1. Ru_2 on W(110)-(2×1)-O (0.5 ML, threefold hollow sites), lowest-energy configuration found, surface reaction allowed: PBEsol (remark: the same calculation in r2SCAN+rVV10 missed its lab check; it reacts with the surface, and a lower structure may well be missing) island binding energy per atom with respect to well-separated adatoms (> 0 if bound) 0.23 eV, excess energy per atom relative to the bulk metal 1.52 eV, per-atom atomization energy of the supported cluster, to free atoms and the bare surface 6.25 eV
2. Si3N4(0001) (β phase, NH2: 6.0 nm⁻², NH: 6.0 nm⁻²), surface N atom (bonded to 2 H and Si, and to Hf of the adsorbate; donating an H bond to N; 0.1 Å above the adsorbate-free surface's top heavy atom) beside intact adsorbed Hf(OiPr)4, surface concentration Γ = 0.67 nm⁻²: r²SCAN on r²SCAN+rVV10 geometries initial-state Bader charge of N (no core hole) -1.64 e, Bader charge on N in the core-hole state, including the charge of the hole -1.46 e